{"compound": "rutile TiO2", "space_group": "No. 136", "system": "Os replacing Ti (OsTi), total magnetic moment 1 μB for q = +3 and 2 μB for q = +2", "method": "DFT-r2SCAN", "remark": "depends on the cell's size; this method missed its lab check", "transition level above valence band (+3/+2) [eV]": 0.77, "transition level below conduction band (+3/+2) [eV]": 1.45}